{"formula": "In₄GaZnLa₆", "sg": "I4/mmm", "xc": "r²SCAN+D3(BJ)+SOC", "density of states within about 0.4 eV of the Fermi level [states/eV per atom]": 0.663}
{"formula": "Sr₂OPo", "sg": "P4/nmm", "xc": "DFT (PBEsol)", "energy of formation [eV/atom]": -2.16}
{"formula": "Al₃GaN₂As₂", "sg": "P3m1", "case": "lattice fixed to that of GaAl₃N₂P₂", "xc": "DFT (PBEsol)", "lowest optical phonon at the zone centre (negative if imaginary) [cm⁻¹]": 36.98}
{"formula": "In3AsS3", "sg": "Cm", "case": "+1.5% uniaxial strain along [001]", "xc": "HSE06 hybrid DFT", "calculated band gap [eV]": 1.06}